DFT results

With DFT (r2SCAN), we obtain for tetragonal KInCl₄ (space group #88) (remark: doubtful) an orientationally averaged effective hole mass (harmonic average) of 2.832 mₑ. Calculations on orthorhombic Co₂RhNi₃Mg₆ (space group #71) (+2% biaxial strain in the (001) plane) with PET-MAD-S 1.6 (machine-learned potential) yield a ΔE vs. the undeformed cell of 6.883 meV per atom and an average of the two in-plane principal stresses (tension taken as positive) of 3.844 GPa.